First-principles data

Crystal; Space group; System; Theory; Remark; Result
P-4m2 phase of InAlP2 with zinc substituted for 6.25% of its aluminum atoms (6.8×10²⁰ dopants per cm³); -; ordered alloy phase, periodic dopants in the neutral charge state, undoped r2SCAN lattice vectors, spin-orbit effects omitted; HSE06 on r2SCAN geometries; this method missed its lab check; "calculated change in the band gap (undoped host with as many holes in jellium) -0.005 eV; optical effective mass (undoped host with as many holes in jellium) 0.621 m_e; unscreened plasma energy (undoped host with as many holes in jellium) 1.23 eV"
zinc-blende InP; F-43m; O on P's site next to O on P's site, charge +1, spin 1/2, about Cs symmetry, nucleus: O with 3 In at 2.21 Å, part of the defect, 3.05 Å from the atom with the most spin; HSE; this charge is never the stable one; net p spin on the atom (in its PAW sphere) 0.027 electrons
α-cristobalite SiO2(101) with 4.9 single silanols per nm²; -; etch step (*O)3Si(NH2) + HF(g) + H2O(g) → (*O)2SiF(NH2) + *OH + H2O(g) (HF breaking the Si-O back bond, with H2O as the proton's relay), 1.63 nm² cell; HSE06-D3(BJ)//r2SCAN+rVV10 with a CCSD(T) cluster correction; "r2SCAN+rVV10 missed its lab check on barriers; a better way to the gas may need less; a proton is already shared or passed in the adsorbed state; other bonds change too"; overall barrier (largest rise from any state to a later one, desorption included) 1.74 eV
hydroxylated wz-ZnO(0001) (5.6 μ-OH nm⁻²); -; "O atom (in C5H13InNO; bonded to H and In, and to Zn of the surface; accepting an H bond from O) of the adsorbed product of the step O-InMe(dmp)* + H2O → O-In(OH)(dmp)* + CH4 (earlier: InMe2(dmp) binds at O-H and loses Me as CH4; dmp = 3-dimethylaminopropyl), adsorbed at an areal density of 0.92/nm²"; HSE06 ΔSCF on r2SCAN+rVV10 geometries; "its lab check passed, but had no case like this; the slab has an unscreened polarization field; the slab's own field lowers the top's lines by roughly 0.2 eV against the substrate's; the product may have lower forms"; "core-level O 1s binding energy (from the vacuum level of the adsorbate-free surface, calibrated to one measured line) 533.97 eV; core-level O 1s binding-energy shift (relative to the substrate's own line) 0.86 eV"